{"compound": "tetragonal K2BaTa2O7", "space_group": "I4/mmm", "method": "r2SCAN+D3(BJ)", "lowest optical phonon at the zone centre (negative if imaginary) [cm⁻¹]": 70.47, "mean electronic relative permittivity": 3.952, "long-wavelength refractive index (mean over directions)": 1.988, "birefringence (extraordinary less ordinary index)": -0.131}
{"compound": "monoclinic CaSc2O4", "space_group": "P21/m", "method": "MACE-MPA-0 (machine-learned potential)", "lowest optical phonon at the zone centre (negative if imaginary) [cm⁻¹]": 89.69}
{"compound": "AuAg2In", "space_group": "Pmmm", "method": "PET-MAD-S 1.6 (machine-learned potential)", "lowest optical phonon at the zone centre (negative if imaginary) [cm⁻¹]": 69.34}
{"compound": "cubic Mg3Y", "space_group": "Pm-3m", "method": "rev-vdW-DF2", "lowest optical phonon at the zone centre (negative if imaginary) [cm⁻¹]": 156.9}